reaction SiH2Cl2* → SiH2Cl* + Cl* on Ru/Si-terminated CsCl-type RuSi(110) precovered with 14.4 Si per nm², 0.97 nm² cell / RPBE//rev-vdW-DF2 (remark: the reactant is unbound in this method, so this means little) / activation barrier relative to the adsorbed reactant: 1.23 eV